Computed values

| Compound | Case | Functional | Remark | Result |
|---|---|---|---|---|
| H diffusion along the (10-11)[1-210] symmetric tilt grain boundary in hcp Ru | - | GGA-PBEsol | the same calculation in r2SCAN missed its lab check | activation energy including any defect formation (along [1-210]) 0.43 eV; activation energy including any defect formation (along [10-1-2]) 0.74 eV; activation energy in the easiest direction minus the bulk's -0.16 eV; activation energy in the easiest direction minus the bulk's, plus the segregation energy -0.23 eV |
| RuCp2 adsorbed on bare NiSi(010), in the setting Pnma, whose b is the shortest axis | coverage 0.89 per nm², reacted: 2 of its C on 1 Si, its Ru on 1 Si, rearranged, and in the adsorbate 1 Ru-C and 1 C-H bonds opened and 1 Ru-H bond formed | rev-vdW-DF2 | not checked against measurements; the thin slab distorts; the surface is metastable, as it has a lower form; other products may be lower | reactive adsorption energy from the gas (negative if exothermic) -1.51 eV |